{"formula": "rutile SnO2", "sg": "P42/mnm", "case": "S on O's site, neutral", "xc": "DFT (PBEsol)", "distance between S and its nearest Sn neighbour [Å]": 2.33, "radial force constant of the shortest S–Sn pair [eV/Å²]": 12.3, "sulfur–tin separation for the 2nd to 3rd closest neighbouring tin atoms [Å]": 2.36, "S–Sn stretching force constant for the 2nd to 3rd nearest Sn atoms [eV/Å²]": 11.1, "distance between S and its nearest O neighbour [Å]": 2.84, "radial force constant of the shortest S–O pair [eV/Å²]": 3.4}
{"formula": "cubic gallium phosphide", "case": "Au incorporated on the Ga sublattice, minimum-energy configuration at every charge state", "xc": "r2SCAN meta-GGA", "remark": "not checked against measurements", "lowest of the three principal elastic dipole components, charge -1, Fermi level pinned to the VBM (positive = lattice dilation) [eV]": -2.5, "intermediate principal value of the force dipole tensor (elastic dipole, positive for dilation of the crystal) in the -1 charge state, EF at the valence band top [eV]": 3.2, "maximum eigenvalue of the elastic dipole tensor Pij for q = -1 and EF = E_VBM (positive = expansive) [eV]": 3.2}
{"formula": "CH3NH(ads) → CH2NH(ads) + H(ads) on Al-terminated D023-ZrAl3(110)", "xc": "r2SCAN+rVV10//rev-vdW-DF2", "remark": "not checked against measurements", "energy change of the surface reaction, each species adsorbed on its own [eV]": 1.03}
{"formula": "Si(110) with one Si-H bond per outermost atom, of which 9.6 per nm² are converted to Si-F", "case": "recoil ejection of SiF from the surface, 8.71 eV of recoil energy imparted along the outward normal to the entire SiF moiety, attached via 3 Si–Si bonds with its Si lying 1.34 Å beneath the topmost atom, 1.25 nm² simulation cell, 0 K, single run", "xc": "r2SCAN molecular dynamics", "Ek of SiF normal to the surface (t = 109.71 fs) [eV]": 0.62, "Ek of SiF normal to the surface (t = 142.41 fs) [eV]": 0.51}
{"formula": "Ni at the (11-24)[1-100] symmetric tilt grain boundary of hcp Ru", "case": "one solute per 0.65 nm² of boundary area", "xc": "DFT (PBEsol)", "remark": "only its sign in r2SCAN was checked against measurements", "Rice-Wang change in cleavage work per impurity atom (negative when embrittling), impurity at its minimum-energy site on either cleaved surface [eV]": -0.62}
{"formula": "amorphous oxide of Ga and Zn in the atomic ratio 1:1", "case": "O atom (bonded to 4 Zn; 3.96 Å from the defect) at an O vacancy (charge +2; the missing O was bonded to 4 Zn; nearest metals Zn at 1.8 Å, Zn at 2.1 Å, Zn at 2.4 Å, Zn at 2.5 Å and Ga at 3.0 Å)", "xc": "LAK on r2SCAN geometries", "remark": "such values missed their lab check; a learned potential made the glass", "nuclear quadrupole coupling constant C_Q of ¹⁷O [MHz]": 2.94}
{"formula": "amorphous oxide of In and Zn in the atomic ratio 1:3", "case": "O atom (bonded to 1 In and 3 Zn; 2.56 Å from the defect) at an O vacancy holding one H (charge -1; as H on metal; the missing O was bonded to 1 In and 3 Zn; nearest metals In at 1.7 Å, Zn at 1.9 Å, Zn at 2.0 Å, Zn at 2.2 Å and Zn at 3.1 Å)", "xc": "r2SCAN meta-GGA", "remark": "such values missed their lab check; a learned potential made the glass; it may ionize in a larger cell; metals trap two of the electrons, and in HSE06 such forms are almost never as stable as charge +1", "nuclear quadrupole coupling constant C_Q of ¹⁷O [MHz]": -1.48, "electric-field-gradient (EFG) asymmetry η": 0.59}
{"formula": "HCHO adsorbed on Rh(111) precovered with 11.9 F per nm²", "case": "1.01 nm² cell", "xc": "optB88-vdW//rev-vdW-DF2", "remark": "the same calculation in rev-vdW-DF2 missed its lab check on clean surfaces", "Ead (negative = bound) [eV]": -1.28, "shift in adsorption energy vs. the clean surface (positive if weaker) [eV]": -0.17}
{"formula": "the aqueous cleavage of the Si-N bond of SiF3-NHSi(OH)3 (a cluster model of silicon nitride) by H3PO4", "case": "3 further explicit waters, etchant at 1 mol/L, associative path", "xc": "r2SCAN-D4/SMD//B3LYP-D4", "remark": "this method missed its lab check; another path, with a much lower barrier, may be taken instead; ωB97M-V's Si-N barriers are far below those from measured etch rates", "activation free energy at 25 °C (largest rise from the reactants or any earlier minimum) [kJ/mol]": 31.3, "log10 of the reaction rate per bond in 1/s from the Eyring equation at 25 °C with 1 M etchant": 7.3}
{"formula": "amorphous oxide of Ga and Zn in the atomic ratio 1:2", "case": "O atom (neighbours Ga at 1.84 Å (which has 4 O), Zn at 1.92 Å (3 O), Zn at 1.93 Å (4 O); 2.74 Å from the defect) at an O vacancy with one H 2.1 Å away (charge 0; as H on metal; the missing O was bonded to 1 Ga and 3 Zn; the metals nearest to the vacant site are Ga at 1.7 Å, Zn at 2.1 Å, Zn at 2.4 Å, Zn at 2.4 Å and Zn at 3.3 Å)", "xc": "r2SCAN meta-GGA", "remark": "a learned potential made the glass; it may ionize in a larger cell; this form is never the stable one in HSE06", "s-orbital spin population in the atom's PAW sphere [electrons]": 0.012, "spin-up minus spin-down p occupancy of the atom's PAW sphere [electrons]": 0.043}
{"formula": "Si2N2O (disilicon dinitride oxide)", "case": "lattice N atom given an initial recoil energy, sinoite structure, axes c < b < a, PKA bonded to 3 Si, 200-atom supercell, 0 K, recoil about 3° off [001] and 63° from the nearest bond direction, impact parameter 0.2 Å to the N atom 4.8 Å ahead, single trajectory at 61.6 eV PKA energy", "xc": "r2SCAN meta-GGA", "remark": "not checked against measurements", "excess energy of the relaxed damaged cell over the undamaged cell [eV]": 7.96}
{"formula": "MoN", "sg": "Pnma", "case": "Ir migration by the interstitial mechanism, axes b < c < a", "xc": "r2SCAN meta-GGA", "remark": "not checked against measurements; the perfect host can distort, which makes this less sure", "migration barrier Em (∥ [010]) [eV]": 2.11, "activation energy for migration within the (100) plane [eV]": 2.41, "migration energy for three-dimensional diffusion [eV]": 2.59, "transition-state solution energy of Ir, highest saddle, vs. elemental bulk Ir [eV]": 10.61}